DFT results

crystal & space group & case & theory & max. principal κ$_{L}$ (750 K, BTE, r2SCAN) [W m-1 K-1] & directionally averaged lattice thermal conductivity κ$_{l}$ at 750 K for a monoisotopic composition (Peierls–Boltzmann equation, r2SCAN) [W m-1 K-1] & Γ$_{4ph}$/Γ$_{total}$ of heat-carrying phonons at 750 K (r2SCAN, BTE) [%] & Λ$_{50}$ at 750 K (phonon BTE, r2SCAN) [nm] & lattice contribution to the thermal conductivity along a at 750 K (Boltzmann transport, r2SCAN functional) [W m-1 K-1] & κ$_{lat}$,b (750 K, BTE, r2SCAN) [W m-1 K-1] \\
\hline
CaSnSr & Pnma & temperature: 750 & r²SCAN+rVV10 & 0.94 & 0.87 & 20.0 & 10.2 & 0.80 & 0.94 \\